Calculated properties

FeCoRhIr (Pmmm) / r²SCAN / stiffness coefficient c11: 306 GPa / stiffness coefficient c12: 222 GPa / stiffness coefficient c13: 221 GPa / stiffness coefficient c22: 330 GPa / stiffness coefficient c23: 137 GPa / stiffness coefficient c33: 325 GPa
Y2Zn (Pnma) / r²SCAN / stiffness coefficient c11: 72.3 GPa / stiffness coefficient c12: 42.0 GPa / stiffness coefficient c13: 42.0 GPa / stiffness coefficient c22: 95.3 GPa / stiffness coefficient c23: 29.5 GPa / stiffness coefficient c33: 94.9 GPa
C20H6F10N2 (P-1) / r2SCAN+rVV10 / stiffness coefficient c11: 31.0 GPa / stiffness coefficient c12: 12.1 GPa / stiffness coefficient c13: 14.8 GPa / stiffness coefficient c22: 37.3 GPa / stiffness coefficient c23: 10.2 GPa / stiffness coefficient c33: 19.2 GPa
Cu2MgSe2 (No. 166) / r²SCAN / stiffness coefficient c11: 117 GPa / stiffness coefficient c12: 52.7 GPa / stiffness coefficient c13: 43.1 GPa / stiffness coefficient c33: 177 GPa / stiffness coefficient c44: 24.7 GPa / stiffness coefficient c14: -8.9 GPa